crystal & symmetry & case & functional & D(E) averaged from about 0.2 eV below to about 0.2 eV above E$_F$ [states/eV per atom] & maximum local spin moment [Bohr magnetons] \\
\hline
VSnS4 & Imma & (110) surface, 9.8 Å film & r²SCAN+rVV10 & 0.212 & 1.385 \\